First-principles data

Q: What does DD-r²SCANH with spin-orbit coupling give for orthorhombic BaSi2 in Pnma?
A: The calculated band-gap energy is 1.40 eV.
Measurements on it find a band gap of 1.3 eV (orthorhombic BaSi2 type, 300 K, indirect).

Q: What does r²SCAN give for orthorhombic PdCd$_{6}$ in Cmcm, orthorhombic?
A: The calculated band-gap energy is 0.00 eV.

Q: What does r²SCAN give for cubic LaBe$_{13}$ in Fm$\bar{3}$c, cubic?
A: The calculated band-gap energy is 0.00 eV.
When it is measured, the band gap is 0 eV (a metal, no gap).

Q: What does HSE06 give for trigonal Ba$_{3}$MnNb$_{2}$O$_{9}$ in P$\bar{3}$m1, trigonal?
A: The calculated band-gap energy is 2.87 eV.

Q: What does HSE06 give for BaCa2RhO5 in Immm?
A: The calculated band-gap energy is 1.62 eV.

Q: What does HSEsol give for tetragonal ordered GaSb$_{0.5}$P$_{0.5}$ in P$\bar{4}$m2, tetragonal?
A: The calculated band-gap energy is 0.83 eV.

Task: estimate the HSE06 result for tetragonal Sr$_{12}$Al$_{14}$O$_{33}$ in I$\bar{4}$, tetragonal.
Answer: calculated band-gap energy 2.84 eV

Q: What does DD-RSH-CAM give for trigonal Nd$_{3}$Ga$_{3}$Al$_{2}$SnO$_{14}$ in P321, trigonal (remark: 4f levels left out)?
A: The calculated band-gap energy is 7.02 eV.

Q: What does r²SCAN give for hexagonal Pr$_{3}$Co$_{13}$B$_{2}$ in P6/mmm, hexagonal (remark: 4f levels left out)?
A: The calculated band-gap energy is 0.00 eV.

Task: estimate the HSE06 result for orthorhombic CsYZnTe$_{3}$ in Cmcm, orthorhombic.
Answer: calculated band-gap energy 2.19 eV

Q: What does HSE06 give for orthorhombic Hg$_{2}$TeO$_{5}$ in Pna2$_{1}$, orthorhombic?
A: The calculated band-gap energy is 1.84 eV.

Q: What does HSE06 give for orthorhombic Ga$_{3}$BO$_{6}$ in Pnma, orthorhombic?
A: The calculated band-gap energy is 4.92 eV.

Task: estimate the HSE06 result for monoclinic BiAsTe$_{3}$ in P2$_{1}$/m, monoclinic.
Answer: calculated band-gap energy 0.87 eV

Q: What does r²SCAN give for monoclinic Ho$_{2}$MgTiO$_{6}$ in P2$_{1}$/c, monoclinic (remark: 4f levels left out)?
A: The calculated band-gap energy is 3.77 eV.

Q: What does HSE06+D3 give for BeAu2SiTe4 in I-4?
A: The calculated band-gap energy is 1.15 eV.

Task: estimate the HSE06 result for monoclinic Ag$_{2}$InGaO$_{4}$ in P2/m, monoclinic.
Answer: calculated band-gap energy 1.69 eV